Simulation summary

ordered Hf₀.₂Ti₀.₈C (C2/m, No. 12) by PET-OMat-S (machine-learned potential) -> bulk modulus 239 GPa
InPbCsBr₆ (P312, No. 149) by SevenNet-l3i5 (machine-learned potential) -> bulk modulus 8 GPa
ZnAuZr₂ (P4/mmm, No. 123) by PBEsol -> bulk modulus 124 GPa
Sc5SiSe2S3 (C2/m) by MACE-MPA-0 (machine-learned potential) -> bulk modulus 66 GPa
Ga₃WHf₂ (R3̄m, No. 166) by HSE06 -> bulk modulus 158 GPa
Ti₂La₃N₆ (I4/mmm, No. 139) by SevenNet-0 (machine-learned potential) -> bulk modulus 148 GPa
CuCoO₃ (R3̄, No. 148) by PBEsol -> bulk modulus 222 GPa
ordered Mg₀.₂₅Cd₀.₇₅S₀.₅Te₀.₅ (Cm, No. 8) by PET-OMat-S (machine-learned potential) -> bulk modulus 42 GPa
InAl3P4 (Pmm2) by PET-OMat-S (machine-learned potential) -> bulk modulus 76 GPa
BaNi3Ga2 (P-1) by PBEsol -> bulk modulus 56 GPa
Al₈Ni₃CoRu₄ (I4/mmm, No. 139) by PET-OMat-S (machine-learned potential) -> bulk modulus 182 GPa
AlIr₃YB (P6₃/mmc, No. 194) by HSE06 -> bulk modulus 219 GPa
ordered Al₂Se₀.₅S₂.₅ (Cm, No. 8) by rVV10 -> bulk modulus 43 GPa
La3Zn2 (I4/mmm) by PET-MAD-S 1.6 (machine-learned potential) -> bulk modulus 34 GPa
PbSn₃La₄O₄ (I4mm, No. 107) by PBEsol -> bulk modulus 65 GPa
Ni₄Co₂Fe₃Mn (Pmm2, No. 25) by PBEsol (remark: doubtful) -> bulk modulus 208 GPa
Pt₂Ir₂La₂P₃ (I4̄m2, No. 119) by PBEsol -> bulk modulus 174 GPa
Al₃AuSc₂ (P6₃/mmc, No. 194) by PBEsol -> bulk modulus 107 GPa
InZnPt (F4̄3m, No. 216) by PET-OMAD-S (machine-learned potential) -> bulk modulus 102 GPa
HgCd₅S₃Te₂Se (Cm, No. 8) by PET-OMAD-S (machine-learned potential) -> bulk modulus 50 GPa
AlHgSCl (P3m1, No. 156) by PBEsol (remark: doubtful: it relaxed to a cell whose proportions differ from the given one's by over 8%) -> bulk modulus 16 GPa
Ca3SiS (Imma) by MACE-MPA-0+D3(BJ) (machine-learned potential) -> bulk modulus 40 GPa
Ga12Sn3Sb6Te2S (Fmm2) by MACE-MPA-0+D3(BJ) (machine-learned potential) -> bulk modulus 49 GPa
PtK₂IBr₃ (Amm2, No. 38) by MACE-MPA-0+D3(BJ) (machine-learned potential) -> bulk modulus 13 GPa